{"formula": "Ho(CH3ON)2(HCO2)3", "sg": "C2", "xc": "r²SCAN", "remark": "signs depend on the cell's orientation", "piezoelectric strain coefficient (d34) [pC/N]": -2.4, "piezoelectric strain coefficient (d36) [pC/N]": -4.9}
{"formula": "NiMgP2O7", "sg": "C2", "xc": "PBEsol+U", "remark": "signs depend on the cell's orientation", "piezoelectric strain coefficient (d14) [pC/N]": -2.4, "piezoelectric strain coefficient (d16) [pC/N]": -9.3, "piezoelectric strain coefficient (d21) [pC/N]": 0.7, "piezoelectric strain coefficient (d22) [pC/N]": -0.9, "piezoelectric strain coefficient (d23) [pC/N]": 0.8, "piezoelectric strain coefficient (d25) [pC/N]": -0.8}
{"formula": "strontium tin sulfide (SrSn3S4)", "sg": "Pm", "xc": "r2SCAN+rVV10 and r2SCAN", "remark": "signs depend on the cell's orientation", "piezoelectric strain coefficient (d11) [pC/N]": -7.7, "piezoelectric strain coefficient (d12) [pC/N]": 2.6, "piezoelectric strain coefficient (d13) [pC/N]": 2.4, "piezoelectric strain coefficient (d15) [pC/N]": -13.1, "piezoelectric strain coefficient (d24) [pC/N]": -20.4, "piezoelectric strain coefficient (d26) [pC/N]": -1.8}
{"formula": "magnesium cadmium telluride (MgCd2Te3)", "sg": "Cc", "xc": "r2SCAN+rVV10 and r2SCAN", "remark": "signs depend on the cell's orientation", "piezoelectric strain coefficient (d11) [pC/N]": 2.5, "piezoelectric strain coefficient (d12) [pC/N]": -2.4, "piezoelectric strain coefficient (d13) [pC/N]": -0.1, "piezoelectric strain coefficient (d15) [pC/N]": 3.5, "piezoelectric strain coefficient (d24) [pC/N]": 4.2, "piezoelectric strain coefficient (d26) [pC/N]": -4.6}